DFT results

monoclinic Ga2PtSr8 in C2/m was studied in r2SCAN+rVV10, where its Fermi-level DOS including spin-orbit effects equals 0.57 per eV per atom. hexagonal zinc indium sulfide in P-3m1 was studied in r2SCAN + spin-orbit coupling, where its hole-band spin splitting equals 0.00 meV, its valence-band spin-splitting coefficient α equals 0.00 eV Å, its magnitude of the conduction-band spin splitting equals 0.00 meV and its conduction-band spin-splitting constant α equals 0.00 eV Å.